We ran r2SCAN meta-GGA on α-Sn and found that its calculated Vickers hardness (empirical relation) is 3.821 GPa, its polycrystalline longitudinal elastic wave velocity v_l is 3.723 km s⁻¹, its S-wave velocity of the polycrystalline material is 2.131 km s⁻¹ and its Debye temperature (elastic) is 214.7 K. When it is measured, the Debye temperature is 210 K (gray). When Sn (I41/amd) is measured, the longitudinal speed of sound is 3.32 km/s (293 K, isotropic solid) and the transverse speed of sound is 1.67 km/s (298 K). When Sn (phase not stated) is measured, the Knoop hardness is 7.1 kgf/mm² (polycrystal, 100 g load).
When zinc-blende GaSb is calculated with PET-OMAD-S (machine-learned potential), the calculated Vickers hardness (empirical relation) is 3.973 GPa, the polycrystalline longitudinal elastic wave velocity v_l is 3.861 km s⁻¹, the S-wave velocity of the polycrystalline material is 2.172 km s⁻¹ and the Debye temperature (elastic) is 235.5 K. As measured, GaSb (F-43m) has a Knoop hardness of 448 kgf/mm² (zincblende, 300 K), a longitudinal speed of sound of 4.3 km/s, a transverse speed of sound of 2.52 km/s and a Debye temperature of 266 K.
We ran GFN1-xTB (tight binding) on Ge-I and found that its calculated Vickers hardness (empirical relation) is 4.941 GPa, its polycrystalline longitudinal elastic wave velocity v_l is 4.780 km s⁻¹, its S-wave velocity of the polycrystalline material is 2.572 km s⁻¹ and its Debye temperature (elastic) is 294.8 K. Measurements on Ge (Fd-3m) find a Vickers hardness of 780 kgf/mm² (diamond), a longitudinal speed of sound of 5400 m/s, or 5.4 km/s, a transverse speed of sound of 3.2 km/s (cubic) and a Debye temperature of 378 K (diamond).